First-principles data

rhombohedral ordered Bi₂Te₂.₅S₀.₅ (R-3m, rhombohedral)
functional: r²SCAN+rVV10
rigidity modulus: 19 GPa
Young's modulus (Y): 46 GPa

triclinic Hf₇MoO₁₆ (P1, triclinic), (110) facet
functional: r²SCAN
surface energy σ: 1.43 J m⁻²

tetragonal GdCoAl₅ (P4/mmm, tetragonal)
functional: r²SCAN
rigidity modulus: 78 GPa
Young's modulus (Y): 186 GPa

rhombohedral Li₃TlCl₆ (R3, rhombohedral)
functional: r²SCAN
net spin moment: 0.00 μB/atom